Simulation summary

Crystal, Space group, System, Functional, Remark, Result
La2Pd3ZnSn4, #21, "Sb dopant on a Sn site (site 1 of 3), sublattice concentration 1/12", r²SCAN, -, density of states within about 0.4 eV of the Fermi energy 0.423 states/eV per atom
Zr9Mo4O3, P63/mmc, "F substituting for O, 1 in 6", HSE, -, density of states within about 0.4 eV of the Fermi energy 0.482 states/eV per atom
CoRu3Ni2Ga6, #107, -, PET-OMat-S (machine-learned potential), -, bulk elastic modulus 172 GPa
K2SCl4Br2, #87, "(101)-oriented surface, 17.0 Å thick layer", HSEsol, -, ionization potential 6.69 eV
SrLaSi4, #119, -, r²SCAN, -, calculated band gap 0.00 eV
Si2CGe, #42, "(100)-oriented surface, 12.2 Å thick layer", r²SCAN, -, mean nearest-neighbor separation 1.909 angstrom; geometric slab thickness excluding atomic radii 10.88 angstrom; shortest interatomic contact 1.787 angstrom
Ca2Pd4Ga3Si, P-4m2, -, MACE-MPA-0 (machine-learned potential), doubtful: it relaxed to a cell whose proportions differ from the given one's by over 8%, elastic tensor component C44 23.25 GPa; Poisson's ratio (Hill) 0.398
HgTeSe2, -, freestanding sheet, HSE, -, calculated largest Eg near the Fermi energy 2.185 eV; calculated electronic gap between occupied and empty levels 2.185 eV
tantalum disulphide, #166, "F dopant on a S site (site 1 of 2), sublattice concentration 1/16", r²SCAN+D3(BJ), -, a-axis lattice constant 3.356 angstrom; unit-cell parameter c 35.91 angstrom; average of the 3 shortest interatomic distances from the doping site 2.336 angstrom; lattice volume change on a per-atom basis -0.410 %
ZrMnP, #62, -, r²SCAN, -, density of states within about 0.4 eV of the Fermi energy 0.411 states/eV per atom; degree of spin polarisation around EF -7.69 %; largest on-site spin moment 2.634 Bohr magnetons
MnBe3Se4, #215, -, SevenNet-l3i5 (machine-learned potential), not the ground state, cell volume per atom 19.7 Å³ per atom
ordered Ta0.5Nb0.5Ge2, #12, "neutral vacant Ge site (next to 5 Ge, 3 Nb and 2 Ta), cell size N_atoms = 48", r²SCAN, -, density of states within about 0.4 eV of the Fermi energy 0.364 states/eV per atom
Nb2CrMn, #123, "neutral vacant Cr site, cell size N_atoms = 32", r²SCAN, -, density of states within about 0.4 eV of the Fermi energy 0.759 states/eV per atom
RuTlTeO6, #149, -, mTASK, -, magnetic moment 0.14 Bohr magnetons per atom
Y2C, -, "(001) film, about 8 Å thick, with Sc for the outermost Y", GGA-PBEsol, -, density of states within about 0.2 eV of the Fermi energy 0.803 states/eV per atom
MgPd2Ga, #123, "Cd dopant on a Ga site, sublattice concentration 1/8", r²SCAN, -, a-axis lattice constant 4.346 angstrom; unit-cell parameter c 3.195 angstrom; average of the 8 shortest interatomic distances from the doping site 2.803 angstrom; lattice volume change on a per-atom basis 1.225 %